DFT results

r²SCAN + Boltzmann transport with electron-phonon scattering run on potarite (PdHg) (remark: this method missed its lab check) finished: electron-phonon resistivity at 295 K along [100] = 5.45 μΩ·cm, electron-phonon resistivity at 295 K along [001] = 2.91 μΩ·cm, phonon-limited electrical resistivity at 295 K from the direction-averaged conductivity = 4.22 μΩ·cm, electron mean free path λ at 295 K, from the ρλ product and the phonon-limited resistivity = 29.1 nm
RPBE + Boltzmann transport run on L10 MgIn (remark: the same calculation in r2SCAN missed its lab check) finished: electron-phonon resistivity at 295 K along [100] = 5.70 μΩ·cm, electron-phonon resistivity at 295 K along [001] = 7.12 μΩ·cm, directionally averaged electron-phonon resistivity at 295 K = 6.11 μΩ·cm
r²SCAN+SOC + Boltzmann transport run on L12 ScIr3 in Pm-3m (remark: the same calculation in r2SCAN missed its lab check; the mean free path is too short for Boltzmann transport to be reliable) finished: phonon-limited electrical resistivity at 295 K = 28.0 μΩ·cm, phonon-limited electrical resistivity at 373 K = 35.2 μΩ·cm, phonon-limited electrical resistivity at 673 K = 59.3 μΩ·cm
RPBE + Boltzmann transport run on B11 TiCu (remark: the same calculation in r2SCAN missed its lab check) finished: electron-phonon resistivity at 295 K along [100] = 17.2 μΩ·cm, electron-phonon resistivity at 295 K along [001] = 23.8 μΩ·cm, directionally averaged electron-phonon resistivity at 295 K = 18.9 μΩ·cm
RPBE + Boltzmann transport with electron-phonon scattering run on hcp Mg in P63/mmc finished: electron-phonon resistivity at 295 K along [100] = 4.31 μΩ·cm, electron-phonon resistivity at 295 K along [001] = 3.61 μΩ·cm, phonon-limited electrical resistivity at 295 K from the direction-averaged conductivity = 4.05 μΩ·cm, electron mean free path λ at 295 K, from the ρλ product and the phonon-limited resistivity = 23.8 nm
PBEsol + Boltzmann transport with electron-phonon scattering run on BaBi3 in Pm-3m (remark: the same calculation in r2SCAN missed its lab check; without dispersion, so weakly bound layers or chains may lie too far apart; the lattice has imaginary phonons at 295 K in one or more functionals) finished: phonon-limited electrical resistivity at 295 K = 39.4 μΩ·cm, electron mean free path λ at 295 K, from the ρλ product and the phonon-limited resistivity = 3.29 nm
r²SCAN + Boltzmann transport with electron-phonon scattering run on orthorhombic Nb3B4 in Immm, cell setting with a < b < c (remark: this method missed its lab check) finished: electron-phonon resistivity at 295 K along [100] = 7.85 μΩ·cm, electron-phonon resistivity at 295 K along [010] = 10.3 μΩ·cm, electron-phonon resistivity at 295 K along [001] = 11.3 μΩ·cm, phonon-limited electrical resistivity at 295 K from the direction-averaged conductivity = 9.59 μΩ·cm, electron mean free path λ at 295 K, from the ρλ product and the phonon-limited resistivity = 10.9 nm
RPBE + Boltzmann transport run on hexagonal titanium silicocarbide in P63/mmc (remark: the same calculation in r2SCAN missed its lab check) finished: electron-phonon resistivity at 295 K along [100] = 17.3 μΩ·cm, electron-phonon resistivity at 295 K along [001] = 23.1 μΩ·cm, directionally averaged electron-phonon resistivity at 295 K = 18.9 μΩ·cm
r²SCAN + Boltzmann transport with electron-phonon scattering run on CsCl-type RhZn (remark: this method missed its lab check) finished: phonon-limited electrical resistivity at 295 K = 4.45 μΩ·cm, electron mean free path λ at 295 K, from the ρλ product and the phonon-limited resistivity = 16.5 nm
r²SCAN + Boltzmann transport with electron-phonon scattering run on hexagonal Re3N in P-6m2 (remark: this method missed its lab check) finished: electron-phonon resistivity at 295 K along [100] = 16.7 μΩ·cm, electron-phonon resistivity at 295 K along [001] = 10.8 μΩ·cm, phonon-limited electrical resistivity at 295 K from the direction-averaged conductivity = 14.1 μΩ·cm, electron mean free path λ at 295 K, from the ρλ product and the phonon-limited resistivity = 6.07 nm
RPBE + Boltzmann transport run on tetragonal Pd2Be in I4/mmm (remark: the same calculation in r2SCAN missed its lab check) finished: electron-phonon resistivity at 295 K along [100] = 3.27 μΩ·cm, electron-phonon resistivity at 295 K along [001] = 5.36 μΩ·cm, directionally averaged electron-phonon resistivity at 295 K = 3.76 μΩ·cm
PBEsol + Boltzmann transport run on Heusler LuCu2In in Fm-3m (remark: the same calculation in r2SCAN missed its lab check) finished: phonon-limited electrical resistivity at 295 K = 13.8 μΩ·cm, phonon-limited electrical resistivity at 373 K = 17.5 μΩ·cm, phonon-limited electrical resistivity at 673 K = 31.0 μΩ·cm
r²SCAN + Boltzmann transport with electron-phonon scattering run on HfAuGa in P-6m2 (remark: this method missed its lab check) finished: electron-phonon resistivity at 295 K along [100] = 44.5 μΩ·cm, electron-phonon resistivity at 295 K along [001] = 86.7 μΩ·cm, phonon-limited electrical resistivity at 295 K from the direction-averaged conductivity = 53.1 μΩ·cm, electron mean free path λ at 295 K, from the ρλ product and the phonon-limited resistivity = 7.27 nm
RPBE + Boltzmann transport run on D022 VNi3 in I4/mmm (remark: the same calculation in r2SCAN missed its lab check) finished: electron-phonon resistivity at 295 K along [100] = 15.8 μΩ·cm, electron-phonon resistivity at 295 K along [001] = 15.5 μΩ·cm, directionally averaged electron-phonon resistivity at 295 K = 15.7 μΩ·cm
PBEsol + Boltzmann transport run on rhombohedral SrCu2Ga in R-3m (remark: the same calculation in r2SCAN missed its lab check) finished: electron-phonon resistivity at 295 K along [100] = 9.59 μΩ·cm, electron-phonon resistivity at 295 K along [001] = 63.6 μΩ·cm, directionally averaged electron-phonon resistivity at 295 K = 13.4 μΩ·cm
r²SCAN + Boltzmann transport with electron-phonon scattering run on V2GaC in P63/mmc (remark: this method missed its lab check) finished: electron-phonon resistivity at 295 K along [100] = 17.5 μΩ·cm, electron-phonon resistivity at 295 K along [001] = 42.2 μΩ·cm, phonon-limited electrical resistivity at 295 K from the direction-averaged conductivity = 21.7 μΩ·cm, electron mean free path λ at 295 K, from the ρλ product and the phonon-limited resistivity = 5.28 nm
PBEsol + Boltzmann transport with electron-phonon scattering run on cubic ScNi in Pm-3m (remark: the same calculation in r2SCAN missed its lab check) finished: phonon-limited electrical resistivity at 295 K = 8.17 μΩ·cm, electron mean free path λ at 295 K, from the ρλ product and the phonon-limited resistivity = 8.71 nm
RPBE + Boltzmann transport with electron-phonon scattering run on MoSi2-type Hf2Cu in I4/mmm (remark: the same calculation in r2SCAN missed its lab check) finished: electron-phonon resistivity at 295 K along [100] = 25.9 μΩ·cm, electron-phonon resistivity at 295 K along [001] = 35.9 μΩ·cm, phonon-limited electrical resistivity at 295 K from the direction-averaged conductivity = 28.5 μΩ·cm, electron mean free path λ at 295 K, from the ρλ product and the phonon-limited resistivity = 6.73 nm
r²SCAN + Boltzmann transport run on tetragonal Nb3Be2 in P4/mbm (remark: this method missed its lab check; the mean free path is too short for Boltzmann transport to be reliable) finished: electron-phonon resistivity at 295 K along [100] = 48.1 μΩ·cm, electron-phonon resistivity at 295 K along [001] = 29.1 μΩ·cm, directionally averaged electron-phonon resistivity at 295 K = 39.5 μΩ·cm
PBEsol + Boltzmann transport run on tetragonal CaZn2Al2 in I4/mmm (remark: the same calculation in r2SCAN missed its lab check) finished: electron-phonon resistivity at 295 K along [100] = 7.55 μΩ·cm, electron-phonon resistivity at 295 K along [001] = 10.0 μΩ·cm, directionally averaged electron-phonon resistivity at 295 K = 8.22 μΩ·cm
r²SCAN + Boltzmann transport with electron-phonon scattering run on orthorhombic Au3In in Pmmn, lattice constants a < c < b (remark: this method missed its lab check) finished: electron-phonon resistivity at 295 K along [100] = 9.26 μΩ·cm, electron-phonon resistivity at 295 K along [010] = 12.0 μΩ·cm, electron-phonon resistivity at 295 K along [001] = 12.6 μΩ·cm, phonon-limited electrical resistivity at 295 K from the direction-averaged conductivity = 11.1 μΩ·cm, electron mean free path λ at 295 K, from the ρλ product and the phonon-limited resistivity = 8.47 nm
PBEsol + Boltzmann transport with electron-phonon scattering run on cubic HfRuSb in F-43m (remark: the same calculation in r2SCAN missed its lab check) finished: phonon-limited electrical resistivity at 295 K = 46.8 μΩ·cm, electron mean free path λ at 295 K, from the ρλ product and the phonon-limited resistivity = 2.19 nm
r²SCAN + Boltzmann transport run on CsCl-type OsAl (remark: this method missed its lab check) finished: phonon-limited electrical resistivity at 295 K = 6.45 μΩ·cm, phonon-limited electrical resistivity at 373 K = 8.31 μΩ·cm, phonon-limited electrical resistivity at 673 K = 15.4 μΩ·cm
RPBE + Boltzmann transport with electron-phonon scattering run on rhombohedral thallium monosulfide in R-3m (remark: the same calculation in r2SCAN missed its lab check; without dispersion, so weakly bound layers or chains may lie too far apart; it has a gap, or nearly one, in some functional, so may be no metal; may not be converged) finished: electron-phonon resistivity at 295 K along [100] = 866 μΩ·cm, electron-phonon resistivity at 295 K along [001] = 241 μΩ·cm, phonon-limited electrical resistivity at 295 K from the direction-averaged conductivity = 464 μΩ·cm, electron mean free path λ at 295 K, from the ρλ product and the phonon-limited resistivity = 8.93 nm
r²SCAN+SOC + Boltzmann transport run on cubic Li2RhGa in F-43m (remark: the same calculation in r2SCAN missed its lab check) finished: phonon-limited electrical resistivity at 295 K = 8.33 μΩ·cm, phonon-limited electrical resistivity at 373 K = 10.8 μΩ·cm, phonon-limited electrical resistivity at 673 K = 20.3 μΩ·cm
RPBE + Boltzmann transport with electron-phonon scattering run on L12 trinickel silicide (remark: the same calculation in r2SCAN missed its lab check) finished: phonon-limited electrical resistivity at 295 K = 43.3 μΩ·cm, electron mean free path λ at 295 K, from the ρλ product and the phonon-limited resistivity = 6.32 nm
PBEsol + Boltzmann transport with electron-phonon scattering run on cubic YCd3 in Fm-3m (remark: the same calculation in r2SCAN missed its lab check) finished: phonon-limited electrical resistivity at 295 K = 13.9 μΩ·cm, electron mean free path λ at 295 K, from the ρλ product and the phonon-limited resistivity = 10.8 nm
r²SCAN+SOC + Boltzmann transport run on half-Heusler MgPtSb (remark: the same calculation in r2SCAN missed its lab check) finished: phonon-limited electrical resistivity at 295 K = 12.0 μΩ·cm, phonon-limited electrical resistivity at 373 K = 15.4 μΩ·cm, phonon-limited electrical resistivity at 673 K = 28.2 μΩ·cm
PBEsol + Boltzmann transport run on Mg2Cu in Fddd, with a the shortest axis and c the longest (remark: the same calculation in r2SCAN missed its lab check) finished: electron-phonon resistivity at 295 K along [100] = 4.87 μΩ·cm, electron-phonon resistivity at 295 K along [010] = 6.00 μΩ·cm, electron-phonon resistivity at 295 K along [001] = 6.74 μΩ·cm, directionally averaged electron-phonon resistivity at 295 K = 5.76 μΩ·cm
RPBE + Boltzmann transport with electron-phonon scattering run on delta-yttrium dihydride (remark: the same calculation in r2SCAN missed its lab check) finished: phonon-limited electrical resistivity at 295 K = 15.2 μΩ·cm, electron mean free path λ at 295 K, from the ρλ product and the phonon-limited resistivity = 10.1 nm
PBEsol + Boltzmann transport with electron-phonon scattering run on Cs in Im-3m finished: phonon-limited electrical resistivity at 295 K = 29.7 μΩ·cm, electron mean free path λ at 295 K, from the ρλ product and the phonon-limited resistivity = 9.65 nm
PBEsol + Boltzmann transport run on cubic Li2PtGa in F-43m (remark: the same calculation in r2SCAN missed its lab check) finished: phonon-limited electrical resistivity at 295 K = 8.26 μΩ·cm, phonon-limited electrical resistivity at 373 K = 10.7 μΩ·cm, phonon-limited electrical resistivity at 673 K = 19.6 μΩ·cm